DFT results

compound	method	remark	reaction energy with each species adsorbed separately [eV]
surface reaction cyclo[CH$_2$CHCHCHCHCH](ads) → C$_6$H$_6$(ads) + H(ads) on Ru(10$\bar{1}$5)	RPBE//rev-vdW-DF2	not checked against measurements	-0.33
H* + SiBr* → Si* + HBr* on Mo(321)	optB88-vdW//rev-vdW-DF2	not checked against measurements	0.63